Simulation summary

At the r²SCAN+rVV10 level, the (100) surface of CaO3 in Aea2 shows a surface energy per unit area of 0.78 J/m².
According to DFT (r2SCAN), the (110) surface of L12 Cu3Al in Pm-3m has a surface energy per unit area of 1.73 J/m².
According to r²SCAN+rVV10, HgP2 in P63/mmc has a K0 of 33 GPa.
At the r²SCAN+D4 level, Sc2Al2Te5 in P6_3/mmc shows a formation energy per atom of -0.90 eV per atom.